We ran HSE on the cubic EuPd3 (1 1 1) surface [Pm-3m, no. 221] (7.1 Å thick layer) (remark: doubtful: it includes the strain energy of another functional's geometry) and found that its surface energy is 1.0 J/m^2. We ran GGA-PBEsol on the (10-10) surface of La3Pd6Zn2Al [P-3m1] (4.9 Å film) and found that its surface energy is 1.1 J/m^2. We ran HSE on the (001) surface of TaPt [Pmma] (10.0 Å film) (remark: doubtful: it includes the strain energy of another functional's geometry) and found that its surface energy is 2.5 J/m^2. When the tetragonal Sc4Zn (1 0 1) surface [I4/mmm, no. 139] (12.7 Å thick layer) is calculated with HSE (remark: doubtful: it includes the strain energy of another functional's geometry), the surface energy is 1.5 J/m^2. When the (11-20) surface of BaReF6 [R-3m] (3.7 Å film) is calculated with GGA-PBEsol, the surface energy is 0.2 J/m^2. We ran r2SCAN+SOC on the trigonal ordered BeHg0.5Zn0.5Te2 (11-20) surface [P3m1, no. 156] (4.2 Å thick layer) (remark: doubtful: it includes the strain energy of another functional's geometry) and found that its surface energy is 0.2 J/m^2. We ran MACE-MPA-0 (machine-learned potential) on the rhombohedral PrAlH6 (11-20) surface [R-3m, no. 166] (9.4 Å thick layer) and found that its surface energy is 0.4 J/m^2. When the monoclinic Na2Li2IrO4 (0 0 1) surface [C2/m, no. 12] (6.0 Å thick layer) is calculated with MACE-MPA-0 (machine-learned potential), the surface energy is 0.4 J/m^2. When the monoclinic RhCo3Ni2Al6 (0 0 1) surface [C2/m, no. 12] (6.1 Å thick layer) is calculated with GGA-PBEsol, the surface energy is 2.1 J/m^2. When the orthorhombic La2SnSe5 (1 0 0) surface [Pbam, no. 55] (8.1 Å thick layer) is calculated with r²SCAN, the surface energy is 0.3 J/m^2. When the tetragonal FeSn4 (1 0 1) surface [P4/mcc, no. 124] (4.2 Å thick layer) is calculated with MACE-MPA-0 (machine-learned potential), the surface energy is 0.5 J/m^2. We ran EAM (force field) on the (100) surface of FeCoPt [Imm2] (3.9 Å film) and found that its surface energy is 2.7 J/m^2. When the orthorhombic ordered Cd0.2Hg0.4Zn0.4Se (1 0 0) surface [Imm2, no. 44] (4.2 Å thick layer) is calculated with PET-OMAD-S (machine-learned potential), the surface energy is 0.2 J/m^2. We ran TM on a (1 0 0)-oriented surface of tetragonal palladium silicide (Pd2Si) [P4/nmm, no. 129] (9.3 Å thick layer) (remark: doubtful: it includes the strain energy of another functional's geometry) and found that its surface energy is 1.7 J/m^2. We ran AM05 on the rhombohedral Pt2PdGe4 (11-20) surface [R-3m, no. 166] (9.9 Å thick layer) (remark: doubtful: it includes the strain energy of another functional's geometry) and found that its surface energy is 1.1 J/m^2. We ran r²SCAN on the orthorhombic Mg2HgS3 (0 1 0) surface [Fdd2, no. 43] (6.1 Å thick layer) and found that its surface energy is 0.5 J/m^2.